When ZrCoRu2B [P4/mmm] is calculated with r2SCAN, the shear modulus is 126 GPa, the Young's modulus is 318 GPa, the Poisson ratio is 0.26, the density is 9.16 g/cm³, the hydrostatic bulk modulus is 223 GPa and the universal anisotropy index is 0.38. We ran r2SCAN on Zr2AuAl3 [R-3m] and found that its shear modulus is 89.9 GPa, its Young's modulus is 220 GPa, its Poisson ratio is 0.23, its density is 7.21 g/cm³, its hydrostatic bulk modulus is 134 GPa and its universal anisotropy index is 0.02. We ran r2SCAN on Rb2HfH6 [Ama2] and found that its shear modulus is 18.1 GPa, its Young's modulus is 46.2 GPa, its Poisson ratio is 0.28, its density is 4.61 g/cm³, its hydrostatic bulk modulus is 33.9 GPa and its universal anisotropy index is 1.9. When PtAg5 [P-62m] is calculated with r2SCAN, the shear modulus is 35.4 GPa, the Young's modulus is 97.0 GPa, the Poisson ratio is 0.37, the density is 12 g/cm³, the hydrostatic bulk modulus is 124 GPa and the universal anisotropy index is 0.32. When Y2Ir2ZnAl [Ibam] is calculated with r2SCAN, the shear modulus is 36.3 GPa, the Young's modulus is 98.8 GPa, the Poisson ratio is 0.36, the density is 9.38 g/cm³, the hydrostatic bulk modulus is 119 GPa and the universal anisotropy index is 0.36. When Ba3Tm2O5Cl2 [I4/mmm] is calculated with r2SCAN, the shear modulus is 38.1 GPa, the Young's modulus is 97.5 GPa, the Poisson ratio is 0.28, the density is 6.34 g/cm³, the hydrostatic bulk modulus is 70.6 GPa and the universal anisotropy index is 0.78. We ran r2SCAN+rVV10 on MgIn4GeSe8 [R3m] and found that its shear modulus is 16.7 GPa, its Young's modulus is 45.9 GPa, its Poisson ratio is 0.37, its density is 5.42 g/cm³, its hydrostatic bulk modulus is 58.7 GPa and its universal anisotropy index is 2.2. When Sc4GeSe2S [P2/m] is calculated with r2SCAN, the shear modulus is 58.6 GPa, the Young's modulus is 144 GPa, the Poisson ratio is 0.23, the density is 4.61 g/cm³, the hydrostatic bulk modulus is 87.5 GPa and the universal anisotropy index is 0.47.